Calculated properties

Q: What does Boltzmann equation in r2SCAN+rVV10 give for Mg3In2Se6 (R-3m) (temperature: 300)?
A: The average κL at 300 K (BTE, r2SCAN) is 3.26 W m⁻¹ K⁻¹, the mean ratio of phonon line width to phonon frequency at 300 K (DFT-BTE, r2SCAN) is 3.60 % and the fractional contribution of intermode tunnelling to κph at T = 300 K from the phonon Boltzmann equation in r2SCAN is 6.00 %.

Q: What does Boltzmann equation in r2SCAN give for monoclinic Mg2HgZn2Se5 (No. 5) (temperature: 300, grain: 20)?
A: The average κL at 300 K (BTE, r2SCAN) is 2.52 W m⁻¹ K⁻¹, the worst-direction phonon thermal conductivity kph at 300 K (Boltzmann transport, r2SCAN) is 2.29 W m⁻¹ K⁻¹, the κL,max/κL,min at 300 K (r2SCAN, BTE) is 1.21, the mean ratio of phonon line width to phonon frequency at 300 K (DFT-BTE, r2SCAN) is 1.72 %, the fractional contribution of intermode tunnelling to κph at T = 300 K from the phonon Boltzmann equation in r2SCAN is 4.17 % and the average lattice thermal conductivity at 300 K for a grain size of 20 nm (r2SCAN) is 0.86 W m⁻¹ K⁻¹.

Task: estimate the Boltzmann equation in r2SCAN result for monoclinic Mg2Ge2AsP3 (No. 5) (temperature: 300).
Answer: average κL at 300 K (BTE, r2SCAN) 17.37 W m⁻¹ K⁻¹, worst-direction phonon thermal conductivity kph at 300 K (Boltzmann transport, r2SCAN) 15.97 W m⁻¹ K⁻¹, κL,max/κL,min at 300 K (r2SCAN, BTE) 1.16, mode-averaged phonon linewidth normalized by frequency at 300 K with the r2SCAN meta-GGA 0.7 % and fractional contribution of intermode tunnelling to κph at T = 300 K from the phonon Boltzmann equation in r2SCAN 0.52 %

Q: What does Boltzmann equation in r2SCAN give for monoclinic Mg2Ge3O8 (No. 12) (temperature: 300)?
A: The average κL at 300 K (BTE, r2SCAN) is 22.74 W m⁻¹ K⁻¹, the lattice thermal conductivity along the least conductive direction at 300 K (r2SCAN) is 19.3 W m⁻¹ K⁻¹, the κL,max/κL,min at 300 K (r2SCAN, BTE) is 1.43, the mean ratio of phonon line width to phonon frequency at 300 K (DFT-BTE, r2SCAN) is 0.91 % and the fractional contribution of intermode tunnelling to κph at T = 300 K from the phonon Boltzmann equation in r2SCAN is 1.73 %.